First-principles data

PBEsol+SOC run on TaCr7 [I4/mmm] finished: density of states within about 0.2 eV of the Fermi energy = 0.650 states/eV per atom